DFT results

| Compound | Symmetry | Case | Method | Result |
|---|---|---|---|---|
| IrGaLaO₆ | P-31c, trigonal | 600 K | r²SCAN | a-axis lattice thermal conductivity of a single 100 nm grain 1.9 W m-1 K-1; lattice thermal conductivity along the b axis within a single 100 nm grain 1.9 W m-1 K-1; intragrain lattice thermal conductivity along c for a grain size of 100 nm 1.5 W m-1 K-1 |
| ZnN₂H₄Te | P2₁, monoclinic | - | r2SCAN and r2SCAN+rVV10 | maximum Pockels coefficient r_max 1.64 pm/V; largest product of the cubed refractive index and the Pockels coefficient 19.3 pm/V; maximum n³r/ε with ε along the applied field 2.89 pm/V |